Simulation summary

DFT-PBEsol run on Cl4PbTl2 (C2/m) finished: average distance between Cl and its 4 nearest neighbours = 3.054 Å